Simulation summary

We ran PBEsol on HSE06 geometries on B on Ga's site next to Mn on Ga's site in wurtzite GaN (P63mc) (charge +1, spin 3/2, about C1 symmetry, nucleus: B with 4 N at 1.65 to 1.67 Å, part of the defect, 3.15 Å from the atom with the most spin) and found that its isotropic ¹¹B hyperfine coupling constant is 5.49 MHz, its ¹¹B anisotropic hyperfine constant b (A∥ = a + 2b) is 1.02 MHz, its ¹¹B nuclear quadrupole coupling eQV_zz/h is 0.17 MHz and its atomic spin population (Voronoi partitioning) is 0.018 electrons.

We ran RPBE on an Si-site As substitution at the coincidence interface joining Pnma NiSi(010) to Ta-terminated WC-type TaN(0001) (one solute atom per 1.42 nm², matched at 5:19 surface cells, rotated by 7.4°, TaN strained by 3.5% and -3%) (remark: not checked against measurements; an idealized interface, with no sites tried inside the TaN) and found that its segregation energy at the most stable site, relative to a substitutional site in bulk NiSi (negative = favorable segregation) is -0.26 eV.

When nickel on the zirconium site in m-zirconium dioxide (net spin 2 μB at charge +2 and 1 μB at charge +1, in a metastable form at charge +2) is calculated with HISS (remark: the same atoms are lower as another defect; a lower electronic state was found; the carrier changes its orbital on the way; the host also self-traps holes; from an extrapolated curve; such barriers missed their lab check, and real ones can be far lower), the classical hole capture barrier at charge +1 from the configuration coordinate diagram is 0.06 eV.

When HCHO* dissociation to HCO* and H* on the Mo(110) surface at a Cp precoverage of 2.3 nm⁻² (1.75 nm² cell) is calculated with harmonic transition-state theory on RPBE//rev-vdW-DF2 (remark: any barrier to entering the layer is left out), the log10 of the reactive sticking coefficient at 300 °C, neglecting site blocking by the layer is 0.0.

When an O atom (bonded to 1 In and 2 Ga; 2.65 Å from the defect) at interstitial H (charge +1; as a hydroxyl; nearest metals Ga at 2.3 Å, Ga at 2.5 Å, Ga at 2.6 Å, Ga at 3.0 Å and Ga at 3.2 Å) in indium gallium oxide (amorphous, 1 In per 5 Ga) is calculated with r²SCAN (remark: not checked against measurements; a learned potential made the glass; without the cell's charged background, about 0.2 eV higher per unit of positive charge; with the core hole its sign may differ), the initial-state chemical shift of the O 1s binding energy from its mean in the defect-free film is -0.06 eV and the initial-state contribution to the O 1s binding energy shift, referenced to the same atom with no defect present is 0.26 eV.

We ran optB88-vdW//rev-vdW-DF2 on SiCl4* dissociation to SiCl3* + Cl* over Si-precovered, Si-terminated tetragonal MoSi2(112) (16.9 adatoms/nm²) (1.24 nm² cell) (remark: the same calculation in rev-vdW-DF2 missed its lab check on clean surfaces' barriers; the surface itself rearranges; the layer rearranges into a lower form than its reference; the layer has a lower arrangement that the search missed; counts from the reactant's rearranged layer; DFT didn't follow the whole path) and found that its forward barrier E_a,fwd, referenced to the adsorbed reactant is 0.42 eV.

When a Si atom (bonded to 3 Si at 2.35 to 2.49 Å; 2.1 Å from the defect's centre; 0.6 Å into the Si from the interface) at a Si vacancy (charge 0; 2.0 Å into the Si from the interface) in a stack of heteroepitaxial Si0.5Ge0.5 on Si(001) constrained to the substrate's in-plane lattice constant is calculated with PBEsol ΔSCF on HSE06 geometries (remark: atoms' shifts narrowly missed their lab check; one small model of the interface; the frozen core made Si's shifts 12% too large in test molecules), the Si 2p BE shift vs. the same atom without the defect is -0.22 eV, the initial-state contribution to the Si 2p core-level shift relative to the same atom without the defect is 0.31 eV and the final-state contribution to the Si 2p core-level shift relative to the same atom without the defect is -0.53 eV.

We ran ωB97M-V/SMD//B3LYP-D4 on Si-N bond breaking by F⁻(aq) in SiCN modeled as a SiF3-N(CH3)2 cluster (3 further explicit waters, etchant at 1 mol/L, associative path) (remark: this method missed its lab check; the change with temperature is unreliable; rough, as its top isn't a saddle; ωB97M-V's Si-N barriers are far below those from measured etch rates) and found that its overall free-energy barrier ΔG‡ (80 °C, largest climb from the reactants or any earlier minimum) is 49.6 kJ mol⁻¹ and its log₁₀(k_TST/s⁻¹) per bond (80 °C, [etchant] = 1 M) is 5.5.

When a Si vacancy near the interface of HfO2/SiO2 on Si(110) (6.5 Å into the Si from interface 4, the lower (110) face of Si against SiO2, at a site bonded to 4 Si) is calculated with HSE (remark: one site in one model; a nearby site is lower; a lower state of another sort isn't counted; this method missed its lab check), the effective correlation energy U for defect charge q = +1 is 0.22 eV, the effective correlation energy U for defect charge q = 0 is 0.65 eV and the effective correlation energy U for defect charge q = -1 is 0.18 eV.

We ran HISS on Hg on Ge's site in rutile GeO2 (P42/mnm) (net spin 0 μB at charge +2 and 1 μB at charge +1) (remark: this method missed its lab check) and found that its (2+/+) defect level above the top of the valence band is 0.43 eV and its (2+/+) defect level below the bottom of the conduction band is 4.61 eV.

We ran PBE0-D3(BJ)//ωB97X-D3(BJ) on the gas-phase dissociative ionization e⁻ + NbPhCl4 → NbCl4⁺ + Ph + 2 e⁻ (remark: not checked against measurements) and found that its E_th (thermochemical, 0 K) is 9.85 eV.

When a defect pair of gallium on the silicon site and vanadium on the silicon site in 4H-silicon carbide (#186) (4H polytype, charge 0, on the Si site with 4 C at 1.89 to 1.90 Å and the Si site with 4 C at 1.88 to 1.89 Å, atom: Ga with 4 C at 1.98 to 2.05 Å, part of the defect) is calculated with r²SCAN, the ground-state Bader charge of Ga is 1.25 e.